Simulation summary

(001)-oriented Ba2PdAg surface (Amm2) by DFT (r2SCAN) -> E_surf 0.30 J m⁻²
(011)-oriented BaRh2 surface (Imma) by DFT (r2SCAN) -> E_surf 0.28 J m⁻²
(101)-oriented SrPdBi surface (Pnma) by r2SCAN+rVV10 -> E_surf 0.72 J m⁻²
(001)-oriented LiAlGeSe4 surface (I222) by r2SCAN+rVV10 -> E_surf 0.16 J m⁻²
(103)-oriented CaNi2As2 surface (I4/mmm), ISPIN = 1 by DFT (PBE) -> E_surf 0.57 J m⁻²
TiPtSb (F-43m), (110) surface by r2SCAN+rVV10 -> E_surf 1.13 J m⁻²
(001)-oriented NbPtSi surface (Pnma) by DFT (r2SCAN) -> E_surf 2.32 J m⁻²
(101)-oriented Th2SbN2 surface (I4/mmm) by DFT (r2SCAN) -> E_surf 0.87 J m⁻²
(20-1)-oriented Ca2RhSi2 surface (C2/m) by DFT (r2SCAN) -> E_surf 0.64 J m⁻²
(001)-oriented CaYCuCl6 surface (C2) by r2SCAN+rVV10 -> E_surf 0.08 J m⁻²
(111)-oriented Pt2Al surface (Fm-3m) by DFT (PBE) -> E_surf 1.58 J m⁻²
(001)-oriented Ba2CuO2I surface (C2/m) by r2SCAN+rVV10 -> E_surf 0.31 J m⁻²
(100)-oriented AcBO3 surface (P2_1/m) by r2SCAN+rVV10 -> E_surf 0.94 J m⁻²
(110)-oriented LaPtP surface (I4_1md) by r2SCAN+rVV10 -> E_surf 1.39 J m⁻²
(111)-oriented ZrNbGe surface (Pnma) by DFT (r2SCAN) -> E_surf 2.29 J m⁻²
(110)-oriented LiPt2Al surface (Fm-3m) by r2SCAN+rVV10 -> E_surf 1.67 J m⁻²
(221)-oriented BiRhTe surface (P2_13) by r2SCAN+rVV10 (remark: may be polar) -> E_surf 1.14 J m⁻²
(10-12)-oriented La3CuGeSe7 surface (P6_3) by DFT (r2SCAN) (remark: may be polar) -> E_surf 0.60 J m⁻²
(100)-oriented La2IrSi surface (I4/mmm) by r2SCAN+rVV10 -> E_surf 0.19 J m⁻²
(001)-oriented BaY3Pb2 surface (P4/nmm) by DFT (PBE) -> E_surf 0.22 J m⁻²
(0001)-oriented TiAlB4 surface (P6/mmm), a different cut by DFT (r2SCAN) -> E_surf 1.97 J m⁻²
Cs2Pt (cesium platinide) (P6_3/mmc), (0001) surface plane by DFT (PBE) -> E_surf 0.11 J m⁻²
(110)-oriented B2 MgHg surface by DFT (PBE) -> E_surf 0.51 J m⁻²
(110)-oriented Y2IrSn surface (Fm-3m) by r2SCAN+rVV10 -> E_surf 0.85 J m⁻²
(0001)-oriented V9Pt surface (R-3m) by DFT (PBE) -> E_surf 2.54 J m⁻²
(110)-oriented LaRhP surface (I4_1md) by r2SCAN+rVV10 -> E_surf 1.39 J m⁻²
(010)-oriented Yb8Si11 surface (Imm2) by r2SCAN+rVV10 -> E_surf 1.24 J m⁻²
(221)-oriented L12 TiPt3 surface (Pm-3m) by DFT (PBE) -> E_surf 1.99 J m⁻²
(011)-oriented Mg5Cu3Sb5 surface (Imm2) by DFT (r2SCAN) -> E_surf 0.76 J m⁻²
(11-22)-oriented Zr5Al4 surface (P6_3/mcm) by DFT (r2SCAN) -> E_surf 1.74 J m⁻²
K7AgSc8Cl16F16 (Fmm2), (010) surface by DFT (r2SCAN) -> E_surf 0.42 J m⁻²
(0001)-oriented KTh2ZrAs4 surface (R-3m) by DFT (r2SCAN) -> E_surf 0.53 J m⁻²